hydrogen interstitial in low-density a-InGaZnO4 with a density of 5.24 g cm⁻³, 168-atom cell, configuration 6, Fermi energy at the conduction band edge, ½H2 reference | r²SCAN (remark: a learned potential made the glass; not checked against measurements; corrected for the glass's own relaxation) | E_f at the most stable site (q = +1) -1.08 eV